DFT-r2SCAN gives AlZr3Si2Se3 (space group Pmmn, #59) a net magnetization of 0.00 Bohr magnetons per atom.

DFT-HSE06 gives alpha-PbO2-type germanium dioxide (space group Pbcn, #60) a net magnetization of 0.00 Bohr magnetons per atom.